Crystal	Case	Method	Remark	Initial-state O 1s core-level shift (CLS) from the mean O binding energy in the defect-free film [eV]	Initial-state O 1s core-level binding energy shift relative to the same atom in the defect-free structure [eV]
amorphous InGaZnO4	O atom (bonded to 1 In, 1 Ga and 1 Zn; to 1 In, 2 Ga and 1 Zn without the defect; 2.78 Å from the defect) at an O vacancy holding one H (charge -1; as H on metal; the missing O was bonded to 3 In and 1 Ga; nearest metals In at 2.1 Å, In at 2.3 Å, Ga at 2.4 Å, In at 2.6 Å and Ga at 3.7 Å)	r2SCAN meta-GGA	not checked against measurements; a learned potential made the glass; metals trap two of the electrons, and in HSE06 such forms are almost never as stable as charge +1; without the cell's charged background, about 0.2 eV higher per unit of positive charge; with the core hole its sign may differ	-0.04	-0.57